With r2SCAN+rVV10 + transition-state theory with a kT/h prefactor, we obtain for an O vacancy near the interface of SiO2 on the polar faces of Al0.25Ga0.75N (3.0 Å into the amorphous SiO2 from interface 1, the metal face, (0001), of Al0.25Ga0.75N against SiO2, total charge 0, reaction: Si-Si + a free H atom → Si• + H-Si, or a bridge of H) (remark: one path at one site in one model; not checked against measurements) a log10 of the ZPE-corrected forward rate constant in s⁻¹ at 125 °C of 10.6, a log10 of the ZPE-corrected forward rate constant in s⁻¹ at 400 °C of 11.7, a log10 k_−1 (k_−1 in s⁻¹, reverse step, ZPE-corrected) at 125 °C of 4.7 and a log10 k_−1 (k_−1 in s⁻¹, reverse step, ZPE-corrected) at 400 °C of 8.3. Calculations on an O atom (bonded to 1 In and 2 Ga; 2.16 Å from the defect) at interstitial H (charge -1; as a hydroxyl; nearest metals In at 2.6 Å, Ga at 2.7 Å, In at 2.8 Å, Ga at 2.8 Å and In at 2.8 Å) in amorphous 2:2:1 indium-gallium-zinc oxide with LAK on r2SCAN geometries (remark: such values missed their lab check; a learned potential made the glass; metals trap two of the electrons, and in HSE06 such forms are almost never as stable as charge +1; includes a lasting rearrangement of the glass) yield a C_Q(¹⁷O) of -4.28 MHz. Calculations on an O atom (bonded to 3 In and 1 Ga; 3.01 Å from the defect) at interstitial H (charge +1; as a hydroxyl; nearest metals In at 2.6 Å, In at 2.6 Å, Ga at 2.6 Å, Ga at 2.7 Å and In at 3.0 Å) in amorphous In-Ga-Zn oxide (In:Ga:Zn = 3:2:1) with HSE06 on r2SCAN geometries (remark: such values missed their lab check; a learned potential made the glass) yield a C_Q(¹⁷O) of 3.29 MHz. Calculations on the reaction Si-C + HBr → Si-Br + H-C of one molecule with one Si-C bond in amorphous SiOCN with 11 at.% H (Si40O40N18C10H14 model) (at one 1.98 Å bond picked for a low transition state and for a low product, with the attacked Si bonded to 2 O, 1 N and 1 C, and the leaving C to 2 H and 2 Si at angles of 97°, 109° and 140° to the bond) with rev-vdW-DF2 on r2SCAN+rVV10 geometries (remark: the same calculation in r2SCAN+rVV10 missed its lab check on reaction energies; the glass is a bond-switching model) yield a Δ_rE relative to the infinitely separated molecule and glass, negative if exoergic of -2.18 eV. Calculations on chromium replacing titanium in rutile TiO2 (charge 0, spin 1, about C2 symmetry, nucleus: Ti with 6 O at 1.92 to 2.05 Å, 3.52 Å from the atom with the most spin, mean of 4 alike) with r2SCAN on HSE06 geometries (remark: not checked against measurements) yield an e²qQ/h of ⁴⁷Ti of -18.4 MHz. With r2SCAN+rVV10, we obtain for the etch step (*O)3SiF + CF2(g) → (*O)2SiF-CF2-*O (CF2 inserting into the Si-O back bond) on amorphous SiO2 surface with 4.1 fluorine atoms per square nanometer (at a site with one Si that starts bonded to F at 1.56, O at 1.61, O at 1.62 and O at 1.64 Å, whose 1.62 Å bond breaks, 1.45 nm² cell) (remark: one patch of a glass that a learned potential made; one site of one small amorphous model; the surface is metastable, as it has a lower form) a zero-point vibrational energy (ZPVE) correction to the barrier height from the adsorbed state of 0.03 eV, a transition-state ZPVE relative to that of the separated reactants of 0.07 eV, a ZPE correction to the reactant adsorption energy of 0.03 eV and a ZPE correction to the reaction energy (separated reactants → product) of 0.11 eV. Calculations on the reaction Bi (adatom) + Si (top layer) → Bi (top layer) + Si (adatom) (incorporation of an adatom) on bare Si(001)-(2×1) surface, biaxial strain −3.0% (2.22 nm² cell) with HSE06-D3(BJ)//r2SCAN+rVV10 (remark: not checked against measurements) yield a reaction energy for incorporation (negative = exothermic) of -0.25 eV. Calculations on Cr on Al's site in wurtzite AlN [P63mc] (charge -1, 4 unpaired electrons) with HSE06 yield an on-site IFC of Cr (softest axis) of 8.4 eV/Å², a middle eigenvalue of the on-site force-constant matrix of Cr of 8.4 eV/Å² and an on-site IFC of Cr (stiffest axis) of 16.8 eV/Å².